{"compound": "InP", "system": "O–P complex (OP–PIn), charge +1, C3v symmetry, local vibrational mode: the highest of 7 found about its light atoms, 2-fold degenerate", "method": "DFT (r2SCAN)", "remark": "further local modes may be missing", "isotope shift of the harmonic wavenumber (¹⁸O in place of ¹⁶O at the defect's O) [cm-1]": -22.9}
{"compound": "hydroxylated anatase TiO₂(001) surface (4.7 terminal OH/nm²)", "system": "surface O atom (bonded to 2 Ti, and to Hf of the adsorbate; 1.1 Å below the adsorbate-free surface's top heavy atom) beside intact adsorbed Hf(OMe)4, coverage 0.78 per nm²", "method": "r2SCAN on r2SCAN+rVV10 geometries", "remark": "the real surface's full reconstruction is left out", "Bader charge of O (ground state) [e]": -1.21, "Bader charge of O (with the core hole, counting its charge) [e]": -0.76}
{"compound": "Sn-substituted AlAs (F-43m, 1.56% Sn occupancy on the Al site, 3.4×10²⁰ cm⁻³)", "system": "periodic array of neutral dopants, at the undoped r2SCAN lattice, no spin-orbit coupling", "method": "TASK on r2SCAN geometries", "remark": "the same calculation in HSE06 missed its lab check; dopant states pin the Fermi level, so the carrier count is an estimate", "Fermi level above the valence band edge [eV]": 2.521}
{"compound": "amorphous InGaZnO4 of low density (4.75 g/cm³)", "system": "O atom (neighbours Ga at 1.85 Å (which has 4 O), Zn at 1.99 Å (4 O), In at 2.04 Å (5 O)), defect-free, quenched sample 6, 1 eV broadening, energy scale calibrated to ZnO's measured peak", "method": "r2SCAN with half a core hole", "remark": "not checked against measurements; a learned potential made the glass", "peak cross-section of the O K-edge absorption (1st of 3 peaks) [Mb]": 1.15, "peak cross-section of the O K-edge absorption (2nd of 3 peaks) [Mb]": 0.96, "peak cross-section of the O K-edge absorption (3rd of 3 peaks) [Mb]": 0.50}
{"compound": "4H-SiC", "space_group": "P6₃mc, no. 186", "system": "O–vacancy complex (OC–VC), on the hexagonal site of C and the quasi-cubic site of C, net spin 1 μB at charge +3 and 0 μB at charge +2", "method": "HSE06 + one-dimensional multiphonon theory", "remark": "one charge is never the lowest (negative U); the pair isn't bound at some charges; the repulsion is overstated; such values missed their lab check badly, and real capture can be far faster", "direct multiphonon capture cross-section at 300 K (hole capture at charge +2) [cm²]": 1.8e-20, "direct multiphonon capture cross-section at 150 K (hole capture at charge +2) [cm²]": 6.4e-22, "direct multiphonon capture cross-section at 450 K (hole capture at charge +2) [cm²]": 8.6e-20, "direct multiphonon capture coefficient at 300 K (hole capture at charge +2) [cm³/s]": 1.6e-13, "activation energy of the capture cross-section near 300 K (hole capture at charge +2) [eV]": 0.11}
{"compound": "the first transition state in the aqueous oxidation of the Si-Ge bond of Si(OH)2-Ge on an edge of a ten-atom cage cut from silicon and capped with H, as on a (100) face, with Si elsewhere (a cluster model of SiGe) by H2O2", "system": "3 further explicit waters, etchant at 1 mol/L, multistep oxidation; at this point: Si-O forms and H transfer", "method": "ωB97M-V/SMD//B3LYP-D4", "Si-Ge Wiberg bond order (bond to the leaving group)": 0.76, "intrinsic atomic orbital charge on the central Si [e]": 1.22, "intrinsic atomic orbital charge on the leaving Ge [e]": -0.23, "Si-O Wiberg bond order (forming bond)": 0.34}
{"compound": "gaseous WCl3Br2", "system": "name: dibromotrichlorotungsten", "method": "G0W0@ωB97X-D3(BJ)//ωB97X-D3(BJ)", "remark": "not checked against measurements", "binding energy of occupied level 19 (counted from the highest, with levels of like energy grouped) [eV]": 25.1, "binding energy of occupied level 20 (counted from the highest, with levels of like energy grouped) [eV]": 26.1}
{"compound": "(0001)-oriented wurtzite Al₀.₆₇Sc₀.₃₃N between short-circuited titanium-terminated TiN(111) electrodes", "system": "8 cation planes thick, ordered alloy with zigzag chains of the rarer cation, rock-salt TiN strained to fit the film, abrupt single-domain model, polarized from bottom to top, with one added H atom in the layer of cation plane 3 from the bottom, one per 55 Å², neutral cell, planes counted from the interface that the polarization points away from", "method": "r2SCAN+rVV10", "remark": "not checked against measurements; the electrode is strained by up to 5.6%", "mean cation Bader charge in cation plane 7 [e]": 2.22, "mean cation Bader charge in cation plane 8 [e]": 1.72}
{"compound": "unfunctionalized MgO(100)", "system": "ordered monolayer of the amine C12H27N (R-NH2 → RNH2*, R = dodecyl), 4.55 molecules per nm², 2 per cell", "method": "r2SCAN+rVV10 on rev-vdW-DF2 geometries", "remark": "not checked against measurements", "reaction energy per molecule (from the uncoated surface and the gas, negative if favourable) [eV]": -1.67}
{"compound": "a-InGaO (In:Ga = 2:1)", "system": "O atom (of a hydroxyl; neighbours In at 2.19 Å (which has 6 O), In at 2.34 Å (6 O), In at 2.49 Å (6 O); H at 0.979 Å; 0.98 Å from the defect) at interstitial H (charge +1; as a hydroxyl; nearest metals In at 2.5 Å, In at 2.7 Å, In at 2.7 Å, In at 2.8 Å and In at 2.9 Å)", "method": "r2SCAN with a full core hole", "remark": "such values missed their lab check; a learned potential made the glass", "shift of the onset of the O K-edge absorption (relative to the same atom without the defect) [eV]": 2.23, "shift of the centroid of the O K-edge absorption (relative to the same atom without the defect) [eV]": 1.04}
{"compound": "In-Ga-Zn oxide (amorphous, 4:1:1 metal atomic ratio)", "system": "O atom (bonded to 3 In and 1 Ga; 3.29 Å from the defect) at an O vacancy holding one H (charge +1; as H on metal; the missing O was bonded to 2 In, 1 Ga and 1 Zn; nearest metals Ga at 1.9 Å, In at 2.3 Å, Zn at 2.5 Å, In at 2.7 Å and In at 3.9 Å)", "method": "DFT (r2SCAN)", "remark": "not checked against measurements; a learned potential made the glass; without the cell's charged background, about 0.2 eV higher per unit of positive charge; with the core hole its sign may differ", "initial-state O 1s binding-energy shift (relative to its element's mean in the defect-free film) [eV]": 0.64, "initial-state O 1s binding-energy shift (relative to the same atom without the defect) [eV]": 0.09}
{"compound": "GeO₂/Ge(001)", "system": "Ge dangling bond (backed by two Ge and one O) (charge -1; 0.3 Å into the Ge from the interface; nearest its centre are Ge at 0.0 Å, O at 1.8 Å and Ge at 2.6 Å) in a stack", "method": "PBEsol on HSE06 geometries", "remark": "atoms' shifts narrowly missed their lab check; one small model of the interface", "initial-state Ge 2p binding-energy shift caused by the defect (mean over 2 atoms 4.2 Å from the defect's centre, the lower in value of 2 sorts there) [eV]": -0.28, "initial-state Ge 2p binding-energy shift caused by the defect (one atom 4.2 Å from the defect's centre, the higher in value of 2 sorts there) [eV]": -0.16, "initial-state Ge 2p binding-energy shift caused by the defect (one atom 4.3 Å from the defect's centre) [eV]": -0.29}